{"formula": "Zr40Al10C20N", "sg": "Amm2", "case": "NSP calculation", "xc": "r2SCAN", "cell volume per atom [Å³ per atom]": 17}